DFT results

With PBEsol+DMFT, we obtain for Fe<sub>5</sub>Sn<sub>2</sub>Si (space group Cmmm) (remark: not the ground state) a long-time d-shell moment in the paramagnet (maximum over sites) of 2.259 Bohr magnetons and a maximum equal-time d-shell moment of 2.539 Bohr magnetons. Calculations on Ta5WCo4 (space group P4/mmm) with HISS yield an average volume per atom of 14.4 Å³/atom. With HSE06, we obtain for Ir<sub>2</sub>Pt<sub>2</sub>Cu<sub>3</sub> (space group C2/m) a formation energy of 0.02 eV atom⁻¹. Calculations on disodium selenate (Na<sub>2</sub>SeO<sub>4</sub>) (space group Cmcm) (under uniaxial strain of -0.75% in the [010] direction) with r²SCAN yield a directional harmonic mean hole mass ⟨1/m<sub>h</sub>*⟩⁻¹ of 3.186 m0, a strain energy of 0.263 meV/atom and a longitudinal stress in uniaxial tension (+) or compression (−) of -0.353 GPa. With vdW-DF2, we obtain for barium aluminum niobate (Ba<sub>2</sub>AlNbO<sub>6</sub>) (space group Fm-3m) a formation energy of -3.33 eV atom⁻¹. Calculations on La<sub>2</sub>Mo<sub>2</sub>C<sub>3</sub> (space group C2/m) (+1.5% (100) biaxial strain) with SevenNet-0 (machine-learned potential) yield a strain energy of 2.510 meV/atom and a direction-averaged in-plane stress σ<sub>ip</sub> (positive for tension) of 1.511 GPa. With PBEsol, we obtain for Ba<sub>5</sub>Si (space group P4/mmm) a bulk modulus B<sub>0</sub> of 12 GPa. With PBE0, we obtain for NaCu<sub>2</sub>VS<sub>4</sub> (space group P-42m) (using the NaCu<sub>2</sub>VSe<sub>4</sub> cell parameters) a calculated E<sub>g</sub> of 2.72 eV. Calculations on MoNi<sub>4</sub>Cu (space group I422) with PBEsol yield a R(589 nm) of 59.51 %, a refractive index at 589 nm of 4.419, a 589 nm extinction coefficient of 3.781, a refractive index at 193 nm of 1.262 and a 193 nm extinction coefficient of 2.360. Calculations on Hf2ZrGeO8 (space group P-42m) with PBEsol yield an electron effective mass of 1.43 m0. Calculations on TiAu<sub>4</sub> (space group I4/m) with PET-OMAD-S (machine-learned potential) yield an average volume per atom of 16.5 Å³/atom. Calculations on Fr2HfF6 (space group P-3m1) with HSE06 yield a formation energy of -3.58 eV atom⁻¹.